First-principles data

crystal  symmetry  case  theory  remark  ionization potential (IP) [eV]
Ta3N5  -  (001)-oriented film, ca. 10 Å thick, outermost tantalum exchanged for antimony  HSE06@PBE  -  5.72
monoclinic BaSeS3(100)  P2_1/m, No. 11  film thickness 16.3 Å  HSE06@PBE  -  5.26
trigonal ordered Mg0.25Cd0.25Zn0.5S(11-20)  P3m1, No. 156  film thickness 9.8 Å  DFT-PBEsol  -  6.00
KI  -  (001)-oriented film, thickness t ≈ 11 Å  DFT-PBE  -  5.70
beta-ZrNCl  -  free-standing 2D crystal, number of layers: 2  hybrid DFT (HSE06)  -  7.25
trigonal ordered In0.5Ga0.25Al0.25P(11-20)  P3m1, No. 156  film thickness 10.1 Å  HSE06@PBE  -  5.80
hexagonal TiS(11-20)  P-6m2, No. 187  film thickness 6.5 Å  optB88-vdW  -  4.15
trigonal ordered HgSe0.5Te0.5(11-20)  P3m1, No. 156  film thickness 4.5 Å  DFT-PBEsol  -  5.28
ordered Sb2S0.5SeTe1.5  -  free-standing 2D crystal  SCAN  doubtful  4.94
rhombohedral CdSnS2  R3m, No. 160  free-standing 2D crystal, number of layers: 2  r2SCAN+D3(BJ)  doubtful  6.47
trigonal B2NP(11-20)  P3m1, No. 156  film thickness 4.3 Å  DFT-PBEsol  -  5.39
cubic CsO4Cl(001)  F-43m, No. 216  film thickness 8.1 Å  DFT (LDA)  -  7.33
monoclinic ordered Hf0.5Zr0.5O2(001)  P2_1, No. 4  film thickness 5.2 Å  HSE06@PBE  -  5.79
Li4NH  -  (001) film, about 10 Å thick, with Na for the outermost Li  BLYP  -  0.88
SrZnPF  -  (100)-oriented film, ca. 8 Å thick, outermost zinc exchanged for cadmium  DFT-PBE  -  3.52
orthorhombic TiSiO4(010)  Cmmm, No. 65  film thickness 9.5 Å  DFT-PBE  -  7.35
trigonal Ga2AlPAs2(11-20)  P3m1, No. 156  film thickness 4.0 Å  DFT-PBEsol  -  5.48
orthorhombic PbI2  Cmce, No. 64  free-standing 2D crystal, number of layers: 2  rSCAN  -  6.51
tetragonal ordered Mg0.75Zn0.25O(110)  P4/mmm, No. 123  film thickness 10.6 Å  HSEsol  -  5.78
tetragonal TaPO5(100)  P4/nmm, No. 129  film thickness 6.5 Å  vdW-DF-cx  -  7.93
orthorhombic BiPO4(001)  Cmcm, No. 63  film thickness 7.2 Å  HSE06@PBE  -  8.30
orthorhombic Na3Ag2F5(010)  Immm, No. 71  film thickness 9.7 Å  DFT-PBE  -  5.01
monoclinic SnGeSi(001)  C2/m, No. 12  5.3 Å film with H-terminated surfaces  DFT-PBE  -  4.81
trigonal ordered Ga0.5Al0.5P0.5Sb0.5(11-20)  P3m1, No. 156  film thickness 8.2 Å  HSE06+D3(BJ)  -  5.44
monoclinic PbZnS2(010)  Cm, No. 8  film thickness 3.8 Å  DFT-PBEsol  doubtful: the cells may differ in a second way, such as a distortion that only some of them made, so their differences needn't come from the stated change  5.55
trigonal ordered Hg0.5Zn0.5Se(11-20)  P3m1, No. 156  film thickness 4.1 Å  DFT-PBE  -  5.70
cubic SrH2(110)  Fm-3m, No. 225  film thickness 10.4 Å  DFT-PBE  -  3.25
monoclinic Cs6InAs3(010)  P2_1/m, No. 11  film thickness 6.5 Å  HSE06@PBE  -  2.12
trigonal SnGe2SeTe2(11-20)  P3m1, No. 156  film thickness 6.3 Å  DFT-PBE  -  4.57
monoclinic NaNbCl6  P2_1/c, No. 14  free-standing 2D crystal, 1 layer thick  DFT-PBE  -  7.64
orthorhombic TiCrO4(100)  Pmn2_1, No. 31  film thickness 5.8 Å  DFT (r2SCAN)  -  6.11
half-Heusler TiPtGe(110)  -  film thickness 10.4 Å  DFT-PBE  -  4.07